| crystal | symmetry | theory | remark | result | experiment |
|---|---|---|---|---|---|
| hcp Y | P63/mmc | DFT-PBEsol | doubtful | basal-plane ρ<sub>e</sub>-ph at room temperature 71.15 μΩ·cm | resistivity = 72 μΩ cm (hexagonal, in the basal plane) |
| alpha-NbPd<sub>3</sub> | - | DFT-PBEsol | - | basal-plane ρ<sub>e</sub>-ph at room temperature 10.93 μΩ·cm; phonon resistivity ρ<sub>ph</sub> parallel to c at room temperature 18.35 μΩ·cm; electron-phonon coupling constant λ 0.233; electronic mean free path ℓ at room temperature 12.12 nm | - |